Computed values

formula; space group; case; theory; remark; result
MnPtPdNi; #47; -; vdW-DF2; -; "electronic DOS in a window of about ±0.4 eV centered on the Fermi energy 0.867 states/eV per atom; near-EF spin polarization 0.10 %; maximum atom-resolved spin moment 3.652 μB"
Cs2CdPbBr6; #123; 1 + 1 superlattice; PBEsol+D3; -; volume per atom 35 Å^3/atom
ordered MnNiSe0.5S0.5Te; #156; 2 + 2 superlattice; DFT (PBE); doubtful; "electronic DOS in a window of about ±0.4 eV centered on the Fermi energy 0.537 states/eV per atom; near-EF spin polarization 23.02 %; maximum atom-resolved spin moment 3.747 μB"
A15 V3Si; #223; -; DFT (PBEsol); doubtful; electronic DOS in a window of about ±0.4 eV centered on the Fermi energy 1.156 states/eV per atom
cubic AlP; -; -; SevenNet-0 (machine-learned potential); -; "Voigt–Reuss–Hill shear modulus 30.68 GPa; E_VRH 82.27 GPa; elastic stiffness constant C11 114.3 GPa; elastic stiffness constant C12 71.94 GPa; elastic stiffness constant C44 39.36 GPa; VRH Poisson's ratio 0.341"
TaNbCN; #6; -; DFT (PBEsol); -; mean interatomic distance between tantalum and its 6 nearest neighbouring atoms 2.227 angstrom
Na2BiSbS3Te; #8; 1 + 1 superlattice; MS2; -; conduction-band effective mass 0.24 mₑ
ZrSnSe2S2; #10; 2 + 2 superlattice; PBE+D3(BJ); -; volume per atom 24 Å^3/atom
ordered InSe0.5S0.5; -; nanosheet; r2SCAN+D4; doubtful; CBM depth below vacuum 4.4 eV
GaAlSbAs; Pm; 1 + 1 superlattice; PET-OMAD-S (machine-learned potential); -; bulk modulus K 56 GPa
Pb4GeCSn2; #115; 1 + 1 superlattice; DFT (PBEsol); -; formation energy per atom 0.7 eV atom⁻¹
SnZnSe2; -; sheet, two layers, parallel, Se over Se; PET-OMAD-S+D3(BJ) (machine-learned potential); -; interlayer binding energy of the bilayer 0.362 J/m2
ordered Sn0.25Si0.375Ge0.375; #4; 2 + 2 superlattice; DFT (PBEsol); -; volume per atom 25 Å^3/atom
AgPt; Pmmn; 4 + 4 superlattice; DFT (PBE); -; mean interatomic distance between platinum and its 12 nearest neighbouring atoms 2.836 angstrom
ZrCrCN; #156; -; DFT (PBE); -; theoretical bandgap 0.0 eV
Cd4AsPCl2; #6; 1 + 1 superlattice; PET-MAD-S 1.6 (machine-learned potential); -; bulk modulus K 33 GPa